According to DD-r²SCAN + one-dimensional multiphonon theory with HSE06 coupling, Cr at the Al position in AlN (M_tot = 3 μ_B at q = 0, M_tot = 4 μ_B at q = -1) (remark: such values missed their lab check badly, and real capture can be far faster) has a direct multiphonon capture cross-section at 300 K (electron capture at charge 0) of 1.1e-22 cm².
At the r²SCAN + one-dimensional multiphonon theory with HSE06 coupling level, C on Si's site next to C on Si's site in beta-Si3N4 (P63/m) (net spin 1 μB at charge -1 and 0 μB at charge -2, in a metastable form at charge -2) (remark: one charge is never the lowest (negative U); from an extrapolated curve; other routes probably dominate; such values missed their lab check badly, and real capture can be far faster) shows a direct multiphonon capture cross-section at 300 K (hole capture at charge -2) of 1.2e-24 cm².
At the HSE06 + one-dimensional multiphonon theory level, Fe at the Al position in rhombohedral LaAlO₃ (R3̄c, #167) (M_tot = 4 μ_B at q = +1, M_tot = 5 μ_B at q = 0) (remark: the carrier changes its orbital on the way; from an extrapolated curve; such values missed their lab check badly, and real capture can be far faster) shows a direct multiphonon capture cross-section at 300 K (hole capture at charge 0) of 2e-15 cm², a direct multiphonon capture cross-section at 150 K (hole capture at charge 0) of 3.2e-15 cm², a direct multiphonon capture cross-section at 450 K (hole capture at charge 0) of 1.5e-15 cm², a direct multiphonon capture coefficient at 300 K (hole capture at charge 0) of 1.5e-08 cm³/s and an activation energy of the capture cross-section near 300 K (hole capture at charge 0) of -0.02 eV.
At the DD-r²SCAN + one-dimensional multiphonon theory with HSE06 coupling level, Co at the Ti position in anatase (TiO₂) (spin-polarized, total moment 1 μB at charge state 0 and 2 μB at charge state -1, not the lowest-energy structure but a metastable one at charge state -1) (remark: the same atoms are lower as another defect; a lower electronic state was found; the host also self-traps holes; other routes probably dominate; such values missed their lab check badly, and real capture can be far faster) shows a direct multiphonon capture cross-section at 300 K (hole capture at charge -1) of 1.9e-17 cm².
According to HSE06 + one-dimensional multiphonon theory, a vacant Si site next to N at the C position in 4H-SiC (hk pair with h on the C sublattice and k on the Si sublattice, net magnetic moment 1 μB when the charge is 0 and 2 μB when it is -1) (remark: may be a broken-symmetry spin state; other routes probably dominate; depends on where the coupling is taken; such values missed their lab check badly, and real capture can be far faster) has a direct multiphonon capture cross-section at 300 K (hole capture at charge -1) of 2.6e-21 cm², a direct multiphonon capture cross-section at 150 K (hole capture at charge -1) of 2.8e-21 cm², a direct multiphonon capture cross-section at 450 K (hole capture at charge -1) of 4.7e-21 cm², a direct multiphonon capture coefficient at 300 K (hole capture at charge -1) of 2.4e-14 cm³/s and an activation energy of the capture cross-section near 300 K (hole capture at charge -1) of 0.02 eV.
At the DD-r²SCAN + one-dimensional multiphonon theory with HSE06 coupling level, a vacancy of S in zinc-blende ZnS (F-43m) (net spin 1 μB at charge -1 and 0 μB at charge -2) (remark: other routes probably dominate; such values missed their lab check badly, and real capture can be far faster) shows a direct multiphonon capture cross-section at 300 K (electron capture at charge -1) of 1.8e-19 cm².
According to HISS + one-dimensional multiphonon theory with HSE06 coupling, the C interstitial next to a substitutional Sn dopant in Si (M_tot = 1 μ_B at q = +1, M_tot = 0 μ_B at q = 0) (remark: other routes probably dominate; such values missed their lab check badly, and real capture can be far faster) has a direct multiphonon capture cross-section at 300 K (electron capture at charge +1) of 7.2e-24 cm² and a direct multiphonon capture cross-section at 300 K (hole capture at charge 0) of 1.9e-17 cm².
According to DD-r²SCAN + one-dimensional multiphonon theory with HSE06 coupling, a vacant O site next to Sc at the Hf position in ordered Hf₀.₅Zr₀.₅O₂ (Pc, #7) (on the O sublattice with 2 Hf and 2 Zr neighbours, average bond length 2.19 Å, total magnetization 1 μB for q = -2 and 0 μB for q = -3, in a metastable structure at q = -3) (remark: the pair isn't bound at some charges; such values missed their lab check badly, and real capture can be far faster) has a direct multiphonon capture cross-section at 300 K (electron capture at charge -2) of 1.4e-18 cm².
At the r²SCAN + one-dimensional multiphonon theory with HSE06 coupling level, a vacant As site next to Zn at the Ga position in GaAs (M_tot = 1 μ_B at q = -1, M_tot = 0 μ_B at q = -2) (remark: one charge is never the lowest (negative U); one vibration describes it poorly; such values missed their lab check badly, and real capture can be far faster) shows a direct multiphonon capture cross-section at 300 K (electron capture at charge -1) of 2.5e-17 cm².
According to HISS + one-dimensional multiphonon theory with HSE06 coupling, Ti at the Hf position next to F at the O position in baddeleyite-type HfO₂ (O site, CN = 3 (Hf), d_avg = 2.08 Å, M = 0 μB (q = +1), 1 μB (q = 0), metastable at q = 0) (remark: other routes probably dominate; depends on where the coupling is taken; such values missed their lab check badly, and real capture can be far faster) has a direct multiphonon capture cross-section at 300 K (electron capture at charge +1) of 3.1e-19 cm².
According to DD-r²SCAN + one-dimensional multiphonon theory with HSE06 coupling, a vacant S site in tungstenite (WS₂) (P6₃/mmc, #194) (M_tot = 0 μ_B at q = 0, M_tot = 1 μ_B at q = -1) (remark: from an extrapolated curve; other routes probably dominate; such values missed their lab check badly, and real capture can be far faster) has a direct multiphonon capture cross-section at 300 K (electron capture at charge 0) of 6.4e-19 cm².
According to DD-r²SCAN + one-dimensional multiphonon theory with HSE06 coupling, F at the O position in wurtzite BeO (spin-polarized, total moment 1 μB at charge state -2 and 0 μB at charge state -3, not the lowest-energy structure but a metastable one at charge state -2) (remark: it has rearranged away from the named sites; one charge is never the lowest (negative U); one vibration describes it poorly; the repulsion is overstated; depends on where the coupling is taken; such values missed their lab check badly, and real capture can be far faster) has a direct multiphonon capture cross-section at 300 K (electron capture at charge -2) of 6.9e-20 cm².
At the HISS + one-dimensional multiphonon theory with HSE06 coupling level, Sc at the Ce position in ceria (CeO₂) (Fm3̄m, #225) (M_tot = 1 μ_B at q = 0, M_tot = 0 μ_B at q = -1) (remark: the carrier changes its orbital on the way; such values missed their lab check badly, and real capture can be far faster) shows a direct multiphonon capture cross-section at 300 K (electron capture at charge 0) of 1.2e-20 cm².
According to HISS + one-dimensional multiphonon theory with HSE06 coupling, Au at the Sn position in cassiterite (SnO₂) (M_tot = 0 μ_B at q = +1, M_tot = 1 μ_B at q = 0) (remark: from an extrapolated curve; such values missed their lab check badly, and real capture can be far faster) has a direct multiphonon capture cross-section at 300 K (electron capture at charge +1) of 9.4e-15 cm².
According to HISS + one-dimensional multiphonon theory with HSE06 coupling, C on Al's site next to a vacancy of O in α-Al2O3 (R-3c) (net spin 0 μB at charge +3 and 1 μB at charge +2, in a metastable form at charge +3) (remark: one charge is never the lowest (negative U); the repulsion is overstated; such values missed their lab check badly, and real capture can be far faster) has a direct multiphonon capture cross-section at 300 K (hole capture at charge +2) of 9.2e-23 cm².
At the r²SCAN + one-dimensional multiphonon theory with HSE06 coupling level, Bi at the Hf position in zircon-type HfSiO₄ (M_tot = 0 μ_B at q = +1, M_tot = 1 μ_B at q = 0) (remark: other routes probably dominate; depends on where the coupling is taken; such values missed their lab check badly, and real capture can be far faster) shows a direct multiphonon capture cross-section at 300 K (hole capture at charge 0) of 2.7e-18 cm².